hybrid DFT (HSE06) run on Sc₅CSe₄ (space group No. 87), bromine on the selenium site, on 1 of 12 sublattice sites finished: density of states within about 0.4 eV of the Fermi level = 0.393 states/eV per atom
DFT (PBEsol) run on MgAu₆Ag (space group No. 187) finished: density of states within about 0.4 eV of the Fermi level = 0.307 states/eV per atom